Simulation summary

Q: What does r2SCAN+rVV10 give for a neutral Bi atom on Ge's site in clean Ge(001)-(2×1) surface (1.28 nm² surface cell) (remark: this method missed its lab check)?
A: The E(layer 2) − E(layer 9) is -0.73 eV, the layer-9-to-layer-3 segregation energy, inter-row position, negative values favour segregation is -0.51 eV, the layer-9-to-layer-3 segregation energy, beneath-dimer-row position, negative values favour segregation is -0.43 eV, the E_seg(9→4), inter-row site, negative = favourable is -0.43 eV, the energy change on moving the atom from the ninth to the fourth layer, beneath a dimer row is -0.35 eV and the layer-9-to-layer-6 segregation energy, negative values favour segregation is -0.19 eV.